Computed values

According to QSGW, cubic CsPbBr3 in Pm-3m has a theoretical Eg^dir of 3.351 eV.